DFT results

dissociation of adsorbed Si2H6 into adsorbed SiH3SiH2 and H on PF3-precovered Ni/Si-terminated NiSi(111) (2.6 PF3/nm²), A = 1.16 nm²
functional: harmonic transition-state theory on RPBE//rev-vdW-DF2
remark: the layer rearranges into a higher form than its reference, and a lower one may exist; any barrier to entering the layer is left out
log10 of the reaction probability per collision from the gas (300 °C, if the layer doesn't block it): -13.7